Computed values

When AlFe2O6V (R3) is calculated with G₀W₀@HSE06, the smallest direct QP gap between same-spin bands from one-shot GW on HSE06 is 2.77 eV, the spin splitting of the conduction band edge (HSE06+G0W0) is 0.28 eV, the G0W0 quasiparticle band gap with an HSE06 starting point is 2.66 eV and the exchange splitting of the valence band maximum from G0W0 on top of HSE06 is 1.62 eV.

We ran G₀W₀@HSE06 on Cu3InO6 (Cmmm) and found that its smallest direct QP gap between same-spin bands from one-shot GW on HSE06 is 2.24 eV, its spin splitting of the conduction band edge (HSE06+G0W0) is 0.00 eV, its G0W0 quasiparticle band gap with an HSE06 starting point is 2.20 eV and its exchange splitting of the valence band maximum from G0W0 on top of HSE06 is 0.00 eV.